| compound | space group | theory | result |
|---|---|---|---|
| Sc2GeAs | #63 | r²SCAN | mean imaginary part of the interband dielectric function from 800 to 2500 nm 16 |
| Mg5RhPt4 | P4/mmm | r²SCAN | Bader volume averaged over Mg sites 5.0 Å³; Bader volume averaged over Rh sites 24.2 Å³; Bader volume averaged over Pt sites 25.8 Å³ |